We ran HSE06 on an added B atom (bonded to 1 O at 1.37 Å and 2 N at 1.46 to 1.51 Å; 4.0 Å into the amorphous Si4O5N2 from the interface) at a Si dangling bond (backed by two N and one O) with B in place of the Si (charge 0; 4.0 Å into the amorphous Si4O5N2 from the interface) in a stack of Si4O5N2 on Si(001) (remark: one small model of the interface) and found that its IAO-derived net atomic charge q(B) in the ground state is 0.56 e. When an added B atom (bonded to 2 O at 1.36 Å and 1 Si at 2.07 Å; 1.1 Å into the amorphous SiO2 from the interface) at a Si dangling bond (backed by two O and one Si) with B in place of the Si (charge 0; 1.1 Å into the amorphous SiO2 from the interface) in a stack of SiO₂ on strained Si₀.₇₅Ge₀.₂₅(110) lattice-matched in plane to Si is calculated with HSE06 (remark: one small model of the interface), the IAO-derived net atomic charge q(B) in the ground state is 0.42 e.